Simulation summary

DFT-r2SCAN predicts that Ru on the N site (RuN) in Ta4N3 [I4/mmm] (ordered alloy, most stable of the symmetry-inequivalent sites) has a partial charge on ruthenium from Bader analysis of -1.66 e, an atomic magnetic moment of ruthenium of 0.0 μB, a defect relaxation volume of 15.3 Å^3 and a nearest Ru–Ta separation of 2.37 Å.